Calculated properties

Compound & Symmetry & Theory & Remark & ΔE_mix vs. I212121 CdZnSiO4 and I212121 MgZnSiO4 [meV/atom] \\
\hline
MgCdZn2Si2O8 & C2 & HSE06 & doubtful: it includes the strain energy of another functional's geometry & 13.68 \\